DFT results

crystal & space group & case & method & calculated VBM–CBM gap [eV] \\
\hline
barium strontium gold phosphide BaSrAu2P2 & I-4m2 & 1:1 superlattice & r²SCAN+SOC & 0.0 \\